First-principles data

[HSE] intermetallic Pt2NiAgCu8 (space group No. 10), neutral nickel-on-platinum antisite defect, 24-atom cell: DOS near E_F (about ±0.4 eV) = 0.291 states/eV per atom
[SG4] intermetallic Hf2Ni2Ga, (101) film, about 12 Å thick (on the ordered crystal's own axes): calculated bandgap energy = 0.0 eV